First-principles data

Q: What does vdW-DF3-opt2 give for a (100)-oriented surface of MgY2Ga2 (space group P4/mbm, No. 127) (14.6 Å film)?
A: The work function is 3.46 eV.

Task: estimate the PBEsol result for a (100)-oriented surface of Pd2In3 (space group P4/mbm, No. 127) (10.9 Å film).
Answer: work function 4.52 eV